DFT results

Within GFN1-xTB (tight binding), TaSi4C5 (R3m) is found to have an incompressibility of 184 GPa.
NaYIr5Ag5 (Cmm2) (at p = 9 GPa) was studied in GGA-PBEsol, where its mean density of states in a window of roughly ±0.4 eV centred on EF equals 0.613 states/eV per atom.